| Crystal | Space group | System | Theory | Remark | Result |
|---|---|---|---|---|---|
| PbHgO₃ | R32 | ε_biax = +2% in the (0001) plane | r2SCAN | doubtful | density of electronic states g(E) within roughly 0.2 eV on either side of the Fermi level 0.092 states/eV per atom |
| MnP-type nickel monosilicide | - | ε = +2.4% along [001], all other strain components zero | r2SCAN | - | lowest ω_opt(Γ) (< 0 if imaginary) 151.8 cm^-1 |